Simulation summary

We ran HSE06 on H_O (site 1 of 2) in orthorhombic aluminum oxide in Pbcn, #60 (1-in-24 replacement) and found that its unit cell dimension a is 6.990 Å, its b-axis lattice constant is 4.848 Å, its unit-cell edge length c is 4.917 Å and its change in cell volume per atom is 0.726 %.